DFT-PBEsol run on AgCu4Bi (F-43m), Ni_{Cu}, 1 in every 16 substituted finished: ΔE_sub = 0.1 eV
AM05 run on CuCNS (P63mc), Ga_{Cu}, 1 in every 8 substituted (remark: doubtful: it includes the strain energy of another functional's geometry) finished: ΔE_sub = 0.7 eV
DFT-r2SCAN run on Hf3VIr12 (P4/mmm), Au substituting for Ir (site 2 of 5), 1 in 24 finished: ΔE_sub = 1.3 eV
DFT-r2SCAN run on In3GaAs4 (Amm2), Al substituting for Ga, 1 in 4 finished: ΔE_sub = -0.4 eV
DFT-r2SCAN run on Ta2GaC MAX phase (P63/mmc), Pb_{Ta}, 1 in every 16 substituted finished: ΔE_sub = 5.3 eV
PET-OMAD-S+D3(BJ) (machine-learned potential) run on LaZnSbS (R-3m), Ca_{La}, 1 in every 8 substituted finished: ΔE_sub = 1.0 eV
DFT-PBEsol run on MnCoPd3Ni3 (P4mm), Ti_{Mn}, 1 in every 4 substituted finished: ΔE_sub = -1.7 eV
r2SCAN+SOC run on In5AlAs4Sb2 (P3m1), Zn_{In} (site 2 of 5), 1 in every 15 substituted (remark: doubtful: it includes the strain energy of another functional's geometry) finished: ΔE_sub = 0.5 eV
PET-OMat-S (machine-learned potential) run on HfZrGa2 (Cc), Pb substituting for Ga (next to 2 Ga, 3 Hf and 4 Zr), 1 in 16 finished: ΔE_sub = 1.4 eV
DFT-HSE06 run on BaSc2Pt2 (I4/mmm), Zr_{Sc}, 1 in every 10 substituted (remark: doubtful: it includes the strain energy of another functional's geometry) finished: ΔE_sub = 0.7 eV
r2SCAN+rVV10 run on Rh2NiGa3 (P4/mmm), Sn_{Ga} (14-fold site), 1 in every 12 substituted finished: ΔE_sub = 1.1 eV
vdW-DF2 run on Ta2CuAl5 (P4/mmm), Au substituting for Cu, 1 in 4 (remark: doubtful: it includes the strain energy of another functional's geometry) finished: ΔE_sub = 0.6 eV